First-principles data

Calculations on PrAuBi2 (P4/nmm, No. 129) with r2SCAN+rVV10 yield a formation enthalpy of -0.67 eV per atom.